DFT results

compound, space group, theory, magnitude of the spin contribution to the neptunium magnetic moment in the presence of SOC [μB]
CdCl6Np, C2/m, r2SCAN+rVV10, 2.71